{"compound": "Hg2GeSiAs4", "space_group": "I-4", "system": "valence-band holes", "method": "HSE06+SOC", "maximum S²σ/τ at 300 K [×10¹⁰ W/(m K² s)]": 6.5, "maximum S²σ/τ at 600 K [×10¹⁰ W/(m K² s)]": 23, "maximum S²σ/τ at 900 K [×10¹⁰ W/(m K² s)]": 44}